First-principles data

TiPdTe4 (P-3m1, #164), point defect Zr_Ti, 1 of 4 replaced by rVV10 -> electronic DOS in a window of about ±0.4 eV centered on the Fermi energy 0.659 states/eV per atom